DFT results

We ran CCSD(T)//ωB97X-D3(BJ) on the gas-phase dissociative ionization e⁻ + MnOF2 → MnF2 + O⁺ + 2 e⁻ (remark: not checked against measurements; a large triples correction; spin-contaminated) and found that its thermochemical threshold at 0 K is 16.13 eV.
When the PF3⁻ + Pt(PF3)2 fragmentation channel in DEA to gaseous Pt(PF3)3 is calculated with r2SCAN-D4//ωB97X-D3(BJ) (remark: not checked against measurements), the thermochemical threshold at 0 K is 1.66 eV.
When the gas-phase dissociative ionization e⁻ + SnMe3F → SnMe3⁺ + F + 2 e⁻ is calculated with B2GP-PLYP-D3(BJ)//ωB97X-D3(BJ) (remark: not checked against measurements), the thermochemical threshold at 0 K is 11.59 eV.
We ran PBE0-D3(BJ)//ωB97X-D3(BJ) on the reaction RuI(CO)3(g) + e⁻ → RuI(CO)2⁻(g) + CO(g) (remark: not checked against measurements) and found that its thermochemical threshold at 0 K is -1.23 eV.
When the gas-phase dissociative electron attachment e⁻ + Ge(SH)4 → Ge(SH)3⁻ + SH is calculated with ωB97M-V//ωB97X-D3(BJ) (remark: not checked against measurements), the thermochemical threshold at 0 K is 0.19 eV.
We ran r2SCAN-D4//ωB97X-D3(BJ) on the gas-phase ion-pair formation e⁻ + GeMe2Cl2 → GeMeCl2⁻ + CH3⁺ + e⁻ (remark: not checked against measurements) and found that its thermochemical threshold at 0 K is 10.48 eV.
When the gas-phase dissociative electron attachment e⁻ + Al(iBu) → Al⁻ + iBu is calculated with PBE0-D3(BJ)//ωB97X-D3(BJ) (remark: not checked against measurements), the thermochemical threshold at 0 K is 2.19 eV.
When the gas-phase dissociative ionization e⁻ + MoCp2H2 → MoCp2H + H⁺ + 2 e⁻ is calculated with PBE0-D3(BJ)//ωB97X-D3(BJ) (remark: not checked against measurements), the thermochemical threshold at 0 K is 16.34 eV.
When the dipolar dissociation (DD) channel e⁻ + Se(NCO)2 → [NCO]⁻ + [Se(NCO)]⁺ + e⁻ (gas phase) is calculated with B2GP-PLYP-D3(BJ)//ωB97X-D3(BJ) (remark: not checked against measurements), the thermochemical threshold at 0 K is 7.95 eV.
We ran r2SCAN-D4//ωB97X-D3(BJ) on the gas-phase ion-pair formation e⁻ + nPrCHO → CH2CH2CHO⁺ (much stretched) + CH3⁻ + e⁻ (parent molecule: butanal) (remark: not checked against measurements; DFT may falsely share the charge between the ion's pieces) and found that its thermochemical threshold at 0 K is 11.74 eV.
We ran r2SCAN-D4//ωB97X-D3(BJ) on the gas-phase ion-pair formation e⁻ + Mo(C2H4)(CO)5 → Mo(C2H4)(CO)4⁻ + CO⁺ + e⁻ (remark: not checked against measurements) and found that its thermochemical threshold at 0 K is 13.63 eV.
We ran B2GP-PLYP-D3(BJ)//ωB97X-D3(BJ) on the ionizing electron–AlF(OH)2 collision producing AlF(OH) + OH⁺ + 2e in the gas phase (remark: not checked against measurements) and found that its thermochemical threshold at 0 K is 18.39 eV.